With GAM, we obtain for Al substituting for Mg in Ca2MgCu2 [P-3m1] (1 in 6) (remark: doubtful: it relaxed to a cell whose proportions differ from the given one's by over 8%) a substitution energy E_sub of 0.0 eV.

With HSEsol, we obtain for the (101) surface of Mg4NbPd5 [P4/mmm] (8.7 Å film) an electron work function of 3.8 eV.

With MACE-MPA-0 (machine-learned potential), we obtain for the Zr-Ti-Nb-Ni compound Zr2Ti2Nb2Ni9 [P1] a volume per atom of 14 A^3/atom.

Calculations on As1 Ge2 Pd6 [P-62m] with r2SCAN yield a volume per atom of 15 A^3/atom.

With N12, we obtain for a neutral Pd antisite on the Sc site (next to 8 Pd and 6 Sc) in Sc-Ir-Pd compound Sc4IrPd3 [P4/mmm] (32 atoms/cell) a DOS near EF (about ±0.4 eV) of 0.663 states/eV per atom.

With PBEsol, we obtain for B5 Br2 Cu10 In5 Se18 [P1] (dopant pair: middle) an E(pair) − E(isolated defects) of -0.887 eV.

Calculations on Br substituting for O (6-fold site) in Sr6HfO8 [Fm-3m] (12.5% Br) with LDA (remark: doubtful: the moment doesn't fit the electron count, so bands are partly filled on this k-mesh) yield a theoretical maximum gap around the Fermi energy of 1.559 eV and a theoretical E_LUMO − E_HOMO of 0.000 eV.

With HSE06, we obtain for the (001) O4 Sb1 Sc1 surface [P21/c] (t_film = 7.9 Å) a theoretical electronic band gap of 3.8 eV.

With HSE12s, we obtain for a sheet of PtSe2 [R-3m] (1 layer) a theoretical minimum direct band gap of 2.251 eV.

Calculations on a neutral Cd antisite on the Zn site in ordered Cd0.5Zn0.5In2O4 [R3m] (56-site supercell, all Δμ = 0 relative to the elemental phases) with r²SCAN+D4 yield an E_form of 0.7 eV.

Calculations on CrMoF6 (chromium molybdenum fluoride) [R-3] with HSE06 (remark: doubtful: a label or description may not fit the structure that was computed) yield a unit-cell edge length a of 5.206 Å and a lattice parameter c of 13.72 Å.

With HSE06, we obtain for the Ru-Co-Cu compound RuCo4Cu4 [I4/mmm] a theoretical electronic band gap of 0.0 eV.

Calculations on the Ru-Co compound RuCo8 [I4/mmm] with PBEsol yield a volume per atom of 11 A^3/atom.

With HSE06, we obtain for the (101) ordered SrMg0.8Zn0.2 surface [P4/mmm] (t_film = 8.0 Å) (remark: doubtful: it includes the strain energy of another functional's geometry) a specific surface energy of 0.5 J m⁻².

Calculations on Al substituting for Ga in MgGa2SnAs4 (magnesium gallium tin arsenide) [I-42m] (1/8 substitution) with AM05 yield a theoretical maximum gap around the Fermi energy of 0.470 eV and a theoretical E_LUMO − E_HOMO of 0.470 eV.

Calculations on a neutral Pt-site vacancy in Mg-Pt-Bi compound Mg8Pt2Bi3 [Cmmm] (26 atoms/cell) with LDA yield a DOS near EF (about ±0.4 eV) of 0.347 states/eV per atom.

Calculations on ordered InBiS0.5Se0.5Te2 [Cm] with r2SCAN yield a hole effective mass (harmonic mean over directions) of 0.478 m_e.

Calculations on a slab model of the (11-20) surface of SrHgO2 (strontium mercury oxide) (approximately 12 Å thick, with Cd on the outermost Hg sites) with HSEsol yield a theoretical electronic band gap of 3.5 eV.

With PBEsol+DMFT, we obtain for Rh substituting for Al (next to 1 N) in Al6C3N2 [R-3m] (1 in 24) a largest screened d-shell local moment in the paramagnetic phase of 0.501 μ_B and a highest instantaneous on-site magnetic moment of the d electrons of 1.254 μ_B.

Calculations on SbSe2 [C2/m] with HSE06+D3 yield a volume per atom of 28 A^3/atom.

With mBEEF, we obtain for a neutral Zr antisite on the Pd site in Zr-Pd-Ag compound ZrPdAg [P63/mmc] (36 atoms/cell) a DOS near EF (about ±0.4 eV) of 0.716 states/eV per atom.

Calculations on a 2D form of Br1 H3 O1 [R3m] (thickness 1 layer) with HSE06+D3 yield an energy of cleavage of 0.1 J m⁻².

Calculations on NbAsO5 [P4/n] with HSE06 yield a volume per atom of 13 A^3/atom.

Calculations on a (10-10) slab of Mg-Rh-Bi compound Mg6RhBi2 [P-62m] (t_film = 7.0 Å) with r2SCAN yield a specific surface energy of 0.5 J m⁻².